First-principles data

DFT (PBEsol) run on Ga5PSb4 (R3m) finished: mean density of states in a window of roughly ±0.2 eV centred on E_F = 0.038 states/eV per atom, polycrystalline shear modulus in the Voigt-Reuss-Hill approximation = 32.40 GPa, polycrystalline Young's modulus (Hill) = 81.41 GPa, C11 = 102.1 GPa, C12 = 35.17 GPa, C13 = 28.13 GPa